Calculated properties

| compound | space group | system | functional | result |
|---|---|---|---|---|
| MoIrAl<sub>3</sub> | No. 225 | - | the learned potential PET-MAD, at its own relaxed structure and not DFT's | MLIP-relaxed volume 14.73 Å³/atom; MLFF-predicted E<sub>form</sub> after MLFF relaxation -0.526 eV atom⁻¹; formation energy with respect to competing phases, with relaxations and energies from the same ML interatomic potential 126 meV/atom |
| tungsten trioxide | No. 227 | - | derived from DFT (r2SCAN) | energy gap E<sub>g</sub> of the r²SCAN calculation used as input to G₀W₀ 3.01 eV |
| Cr(BF<sub>4</sub>)<sub>2</sub> | No. 84 | - | r2SCAN+U+rVV10 | calculated E<sub>g</sub>^dir 3.40 eV |
| HfTiMnNiSi2 | P21/m | (10-1) surface | r2SCAN+rVV10 | vacuum work function 4.1 eV |
| V<sub>3</sub>O<sub>4</sub> | No. 109 | - | DFT (r2SCAN) | formation energy per atom -2.5 eV atom⁻¹ |
| Na4CdO3 | Imm2 | - | a fit to the RPA's screening (on r2SCAN's bands) | inverse screening length 1.20 Å⁻¹ |
| Mg<sub>3</sub>VO<sub>4</sub> | No. 65 | - | hybrid DFT (HSE06) | calculated E<sub>g</sub>^dir 3.43 eV; D<sub>calc</sub> 4.12 g/cm³; energy relative to competing phases -7 meV/atom |